DFT results

(10-10)-oriented Al2Pd3Sr surface (P6/mmm), terminated by a half-occupied layer of SrPd over Al by r²SCAN => E_vac − E_F 2.66 eV
Mg2CaAs2 (P-3m1), Co substitutional on Mg (Co_Mg), at the allowed chemical potentials that minimize its formation energy by r2SCAN with HSE06 band edges => defect formation energy at mid-gap 0.64 eV